Computed values

Compound; Symmetry; Functional; Result
monoclinic Sr2Ru2BP2; C2/m; DFT-r2SCAN; "unscreened plasma energy of free electrons 3.40 eV; least unscreened plasma energy over polarisations 1.51 eV; lowest plasmon 15.72 eV; sunlight absorbed by an opaque piece 57 %; daylight through a 10 nm film 38 %; width of hyperbolic range 0.33 eV"
orthorhombic La3Pt4Ga4; Immm; DFT-r2SCAN; "unscreened plasma energy of free electrons 3.65 eV; least unscreened plasma energy over polarisations 3.18 eV; lowest plasmon 13.45 eV; plasmonic quality −ε1/ε2 at 633 nm 0.14; sunlight absorbed by an opaque piece 43 %; daylight through a 10 nm film 29 %"
rhombohedral Sr2CaZn9; R-3m; DFT-r2SCAN; "unscreened plasma energy of free electrons 4.85 eV; least unscreened plasma energy over polarisations 4.48 eV; lowest plasmon 11.30 eV; plasmonic quality −ε1/ε2 at 633 nm 1.5; sunlight absorbed by an opaque piece 25 %; daylight through a 10 nm film 36 %"
orthorhombic Y5Ag2Si2; Cmce; DFT-r2SCAN; "unscreened plasma energy of free electrons 2.33 eV; least unscreened plasma energy over polarisations 1.51 eV; lowest plasmon 13.38 eV; plasmonic quality −ε1/ε2 at 633 nm 0.05; sunlight absorbed by an opaque piece 47 %; daylight through a 10 nm film 35 %"